DFT results

ilmenite NiTiO3 (R-3), on the r2SCAN+U structure / LAK / calculated band gap: 2.69 eV
Na2CdGe2S6 (Cc), structure relaxed at the r²SCAN level / r2SCANh / calculated band gap: 3.43 eV